{"compound": "Sc2NF2", "space_group": "P-3m1", "method": "r2SCAN+rVV10", "smallest principal plasma frequency ħω_p [eV]": 0.50, "α_sol (flat surface) [%]": 48, "plasmonic figure of merit −ε′/ε″ at 633 nm": 0.00, "R at 633 nm [%]": 59}
{"compound": "Li₉Cu₅Si₅", "space_group": "R3m, rhombohedral", "method": "DFT (r2SCAN)", "smallest principal plasma frequency ħω_p [eV]": 4.62, "α_sol (flat surface) [%]": 37, "plasmonic figure of merit −ε′/ε″ at 532 nm": 0.00, "R at 532 nm [%]": 16, "light transmittance τ_v of a layer of thickness 10 nm under daylight illumination [%]": 76, "532 nm reflectivity contrast between light polarizations [points]": 12}